Calculated properties

Y3Al3Cr2O12 (space group Ia-3d)
functional: r2SCAN+U
E_form: -3.4 eV per atom

Na2Ir3Pt3B4 (space group P6/mmm, no. 191)
functional: DFT (r2SCAN)
E_form: -0.4 eV per atom

K2Ra2V3F12 (space group P3m1, no. 156)
functional: r2SCAN+rVV10
E_form: -3.4 eV per atom

CaCl2 (space group R-3m, no. 166)
functional: r2SCAN+rVV10
E_form: -2.8 eV per atom
experimental value: CaCl2 (hydrophilite, Pnnm): formation enthalpy -795.8 kJ/mol (298.15 K)

Cd3In (space group Pm-3m, no. 221)
functional: DFT (r2SCAN)
E_form: 0.0 eV per atom

Rb2AgBi (space group Cmcm, no. 63)
functional: r2SCAN+rVV10
E_form: -0.4 eV per atom

TlSbSe2 (space group R-3m)
functional: DFT (r2SCAN)
E_form: -0.4 eV per atom

FeCrO3F3 (space group C2/m, no. 12)
functional: DFT (PBE)
E_form: -1.9 eV per atom

Hf3Ni2PtAl3 (space group P-62m, no. 189)
functional: DFT (r2SCAN)
E_form: -0.8 eV per atom

USi (space group Imma)
functional: DFT (r2SCAN)
E_form: -0.4 eV per atom
experimental value: USi (phase not stated): formation enthalpy -19.2 kcal/mol (298 K)

LiCaCl3 (space group R3c, no. 161)
functional: r2SCAN0
E_form: -2.5 eV per atom

Cs2MoBr4 (space group P4/mmm)
functional: r2SCAN+rVV10
E_form: -1.4 eV per atom

Li11Ni5O16 (space group Cm)
functional: r2SCAN+U
E_form: -1.5 eV per atom

ilmenite-type NaNbO3
functional: r2SCANh
E_form: -2.8 eV per atom
experimental value: NaNbO3 (Pbcm): formation enthalpy -1315.9 kJ/mol (298 K)

LiLuO2 (space group I4_1/amd, no. 141)
functional: r2SCAN+D3
E_form: -3.2 eV per atom

IrSbS (space group Pca2_1, no. 29)
functional: DFT (r2SCAN)
E_form: -0.6 eV per atom